We ran r2SCAN+rVV10 on Ba2BiSb2 in Immm and found that its principal component of the electric field gradient at the bismuth nucleus is -126.97 10²¹ V/m², its EFG asymmetry parameter η at Bi is 0.30 and its highest ²⁰⁹Bi NQR frequency is 214.4 MHz. When PbBi2O4 in C2/c (element: Bi) is calculated with PBE, the principal component of the electric field gradient at the bismuth nucleus is -44.93 10²¹ V/m², the EFG asymmetry parameter η at Bi is 0.52, the absolute value of the ²⁰⁹Bi quadrupole coupling eQV_zz/h is 458.5 MHz and the highest ²⁰⁹Bi NQR frequency is 74.7 MHz. When the lead bismuth oxide Pb$_4$Bi$_2$O$_7$ in C2/m (element: Bi) is calculated with r2SCAN+rVV10 with spin-orbit coupling, the principal component of the electric field gradient at the bismuth nucleus is -51.49 10²¹ V/m², the EFG asymmetry parameter η at Bi is 0.25, the absolute value of the ²⁰⁹Bi quadrupole coupling eQV_zz/h is 525.45 MHz and the highest ²⁰⁹Bi NQR frequency is 87.14 MHz. When the potassium barium bismuth antimonide KBaBiSb$_2$ in Imm2 is calculated with r2SCAN+rVV10, the principal component of the electric field gradient at the bismuth nucleus is -123.39 10²¹ V/m², the EFG asymmetry parameter η at Bi is 0.21 and the highest ²⁰⁹Bi NQR frequency is 209.1 MHz.